{"formula": "the aqueous cleavage of the Ge-N bond of Ge(OH)3-NHGe(OH)3 (a cluster model of the oxidised surface of a nitride of Ge) by HF", "case": "3 further explicit waters, etchant at 1 mol/L, associative path", "xc": "r2SCAN-D4/SMD//B3LYP-D4", "remark": "this method missed its lab check", "Gibbs energy barrier at 25 °C (largest rise from the reactants or any minimum reached first) [kJ/mol]": 21.7, "log10 of the Eyring rate per bond in s⁻¹ (25 °C, 1 mol/L of etchant)": 9.0}
{"formula": "the aqueous cleavage of the Si-O bond of Si(OSiH3)2(CH3)-OSiH3 (a cluster model of a low-k organosilicate) by H3PO4 with H3O⁺", "case": "3 further explicit waters, etchant at 1 mol/L, its parts already together, direct path with no adduct", "xc": "ωB97M-V/SMD//B3LYP-D4", "remark": "this method missed its lab check; the change with temperature is unreliable", "Gibbs energy barrier at 80 °C (largest rise from the reactants or any minimum reached first) [kJ/mol]": 81.8, "log10 of the Eyring rate per bond in s⁻¹ (80 °C, 1 mol/L of preassociated etchant)": 0.8, "Gibbs energy barrier at 160 °C (largest rise from the reactants or any minimum reached first) [kJ/mol]": 97.5, "log10 of the Eyring rate per bond in s⁻¹ (160 °C, 1 mol/L of preassociated etchant)": 1.2}
{"formula": "reduced-density amorphous InGaZnO4 (ρ = 5.24 g cm⁻³)", "case": "O atom (bonded to 1 In, 1 Ga and 2 Zn; to 1 In, 1 Ga and 1 Zn without the defect; 2.00 Å from the defect) at an O vacancy (charge +2; the missing O was bonded to 1 In, 1 Ga and 1 Zn; nearest metals In at 1.8 Å, Zn at 2.1 Å, Ga at 2.5 Å, Zn at 2.8 Å and Zn at 3.1 Å)", "xc": "DFT-r2SCAN", "remark": "such values missed their lab check; a learned potential made the glass; includes a lasting rearrangement of the glass; the sign means little, as η is near 1", "quadrupole coupling C_Q of ¹⁷O [MHz]": -3.45, "field-gradient asymmetry η": 0.99}
{"formula": "TaN/Ga0.67Sc0.33N/TaN stack in short circuit ((0001)-oriented wurtzite film, Ta-terminated (111) electrodes)", "case": "8 cation layers thick, ordered alloy with zigzag minority-cation chains, rock-salt TaN strained to match the film, single domain", "xc": "PBEsol on r2SCAN+rVV10 geometries", "remark": "not checked against measurements; the electrode is strained by up to 6.5%; an interface reacted", "out-of-plane electric field in the film (negative if it opposes the polarization) [MV/cm]": -3.8}
{"formula": "amorphous In-Zn oxide (In:Zn = 1:3)", "case": "H atom (neighbours Zn at 1.74 Å (which has 3 O), In at 1.86 Å (4 O); nearest O at 2.63 and 2.63 Å) at an O vacancy holding one H (charge +1; as H on metal; the missing O was bonded to 1 In and 3 Zn; nearest metals Zn at 1.9 Å, In at 2.1 Å, Zn at 2.3 Å, Zn at 2.8 Å and Zn at 3.2 Å)", "xc": "LAK on r2SCAN geometries", "remark": "such values missed their lab check, which had only other elements; a learned potential made the glass", "quadrupole coupling C_Q of ²H [MHz]": 0.064, "field-gradient asymmetry η": 0.27}
{"formula": "indium(III) phosphide", "case": "Sb-on-In substitution, defects of charge +2 at 1 × 10²⁰ cm⁻³, no scattering by free electrons or holes", "xc": "PBEsol (partly with r2SCAN force constants) + T-matrix and Boltzmann transport", "remark": "the same calculation in r2SCAN missed its lab check on dopants that give free carriers; the defect's scattering is probably a little low", "mean phonon-defect scattering rate from the force-constant change alone (0.5 THz) [ns⁻¹]": 0.0074, "mean phonon-defect scattering rate from the force-constant change alone (1 THz) [ns⁻¹]": 0.17, "mean phonon-defect scattering rate from the force-constant change alone (1.5 THz) [ns⁻¹]": 8.4, "mean phonon-defect scattering rate from the force-constant change alone (2 THz) [ns⁻¹]": 49, "mean phonon-defect scattering rate from the force-constant change alone (3 THz) [ns⁻¹]": 18}
{"formula": "bare TiN(100) slab", "case": "reaction RuO4 → RuO3* + O* at a full inhibitor layer of butanethiol (bound by BuSH → C4H9S* + ½ H2; 5.6 per nm²), less one molecule per cell,, 1.78 nm² supercell", "xc": "r2SCAN+rVV10", "remark": "not checked against measurements; the inhibitors move aside, over an unknown barrier; the reference layer relaxed to a lower form", "reaction energy (from the separated reactants to the adsorbed products) [eV]": -5.30}
{"formula": "free pair of neutral oxygen and manganese atoms", "case": "lowest electronic state found, unrestricted calculation", "xc": "scalar-relativistic Hartree-Fock", "remark": "unlike r2SCAN's", "net number of unpaired spins (0.2 Å apart)": 3, "net number of unpaired spins (0.25 Å apart)": 3, "net number of unpaired spins (0.3 Å apart)": 3, "net number of unpaired spins (0.35 Å apart)": 3, "net number of unpaired spins (0.45 Å apart)": 3, "net number of unpaired spins (0.5 Å apart)": 3}